When the reaction Mo((CH3)3CN)2(N(CH3)2)2* + O* → Mo(CH3C(CH2)(CH3)N)((CH3)3CN)(N(CH3)2)2* + OH* on Mo(321) is calculated with r2SCAN+rVV10//rev-vdW-DF2 (remark: the same calculation in rev-vdW-DF2 missed its lab check), the ΔE‡ from the separately adsorbed reactants is 1.79 eV.

When the surface reaction CH₂C(C)CC(CH)CH₂(ads) + O(ads) → CH₂C(C)CC(CH)CH(ads) + OH(ads) on Ru(10-15) is calculated with r2SCAN+rVV10//rev-vdW-DF2 (remark: the same calculation in rev-vdW-DF2 missed its lab check), the ΔE‡ from the separately adsorbed reactants is 1.89 eV.

When the surface reaction CH₂C(O)CHC(CH₂)O(ads) + O(ads) → CH₂C(O)CHC(CH)O(ads) + OH(ads) on Rh(211) is calculated with r2SCAN+rVV10//rev-vdW-DF2 (remark: the same calculation in rev-vdW-DF2 missed its lab check; the slab's lower magnetic state isn't used), the ΔE‡ from the separately adsorbed reactants is 1.47 eV.

When cyclo[C(CHCH)CHCHCHCH]_ad + O_ad → cyclo[C(CHCH)CCHCHCH]_ad + OH_ad on the (211) surface of Ir is calculated with rev-vdW-DF2 (remark: this method missed its lab check), the ΔE‡ from the separately adsorbed reactants is 1.92 eV.